Calculated properties

Task: estimate the DFT-r2SCAN result for MgY4Se7 in Cm.
Answer: Debye temperature from elastic wave velocities 280.0 K

Q: What does DFT-PBEsol give for LiMgGaO3 in Imm2?
A: The Debye temperature from elastic wave velocities is 758.9 K.

Task: estimate the PET-OMat-S (machine-learned potential) result for Co3IrSb4TeSe3 in R3.
Answer: Debye temperature from elastic wave velocities 339.9 K

Task: estimate the DFT-HSE06 result for BaCaOSe in P63mc.
Answer: Debye temperature from elastic wave velocities 237.0 K

Q: What does DFT-PBEsol give for Y2TeH4 in R-3m?
A: The Debye temperature from elastic wave velocities is 452.1 K.

Task: estimate the PET-OMat-S (machine-learned potential) result for ordered SrMnSn0.25Ge0.75 in I4mm (remark: not the ground state).
Answer: Debye temperature from elastic wave velocities 241.6 K

Task: estimate the DFT-PBEsol result for BaAgI3 in C2/m.
Answer: Debye temperature from elastic wave velocities 118.5 K

Q: What does GFN1-xTB (tight binding) give for Sn2Ge3Si3 in Amm2?
A: The Debye temperature from elastic wave velocities is 285.9 K.

Task: estimate the DFT-HSE06 result for GeSi4C in Cm.
Answer: Debye temperature from elastic wave velocities 656.6 K

Task: estimate the DFT-PBEsol result for Zn2N in Pnnm.
Answer: Debye temperature from elastic wave velocities 266.2 K

Q: What does DFT-PBEsol give for Rb2ZnO2 in I4/mmm?
A: The Debye temperature from elastic wave velocities is 211.2 K.

Q: What does DFT-r2SCAN give for GeNb3C3Sn in Amm2?
A: The Debye temperature from elastic wave velocities is 322.9 K.

Task: estimate the DFT-PBEsol result for Cs4AuHCl2 in P2/m.
Answer: Debye temperature from elastic wave velocities 115.6 K

Task: estimate the HSE12 result for BeMg3TeS3 in R3m.
Answer: Debye temperature from elastic wave velocities 348.6 K

Task: estimate the DFT-PBEsol result for HfZr2O6 in Cm.
Answer: Debye temperature from elastic wave velocities 409.0 K

Task: estimate the SevenNet-l3i5 (machine-learned potential) result for BaSr2Y4O9 in R3.
Answer: Debye temperature from elastic wave velocities 399.8 K